crystal, method, energy relative to the initial configuration [eV]
"Si: silicon with 1 B and 2 Zn added, and 1 Si removed, in charge state +1, structure 699dfa", PBEsol, -0.17
"HfO2: monoclinic HfO2 with 2 N and 1 O added, structure e17d9c", PBEsol, -0.91
"Ru: the Ru(0001) surface with 1 O, 2 Ru and 1 H added, structure 200b1f", PBEsol, -0.89
"SiC: 4H-SiC with 2 N and 1 H added, and 3 C removed, in charge state +1, structure 4f7de7", PBEsol, -2.18
"Cu: the Cu(111) surface with 2 Cu and 1 Si added, structure a31a79", PBEsol, -0.25
"SiO2: α-quartz with 1 N and 3 O added, in charge state −1, structure 949cbf", PBEsol, -6.68
"ZrO2: monoclinic ZrO2 with 1 N and 3 H added, and 2 O removed, in charge state +2, structure b7592f", PBEsol, -4.35
"Al2O3: α-Al2O3 with 1 C and 1 H added, and 1 Al and 2 O removed, in charge state +2, structure 59e8b5", r2SCAN, -0.54
"MgO: MgO with 1 C and 2 H added, and 1 Mg removed, in charge state +2, structure 358d03", PBEsol, -6.48
"GaN: GaN with 1 C, 1 Ga and 1 O added, and 2 N removed, in charge state +1, structure 2025d8", PBEsol, -0.91
"Ge: germanium with 2 C and 1 N added, and 4 Ge removed, in charge state −1, structure a47500", PBEsol, -0.73
"defective AlN (Δn_B = +1, Δn_Sc = +1, Δn_H = +1, Δn_Al = −2, q = −1, config. 09539b)", r2SCAN, -2.29
"TiN: the TiN(001) surface with 1 Al and 2 H added, structure f88e4f", PBEsol, -6.26
"WS2: monolayer WS2 with 3 S removed, structure 021dd7", PBEsol, -0.33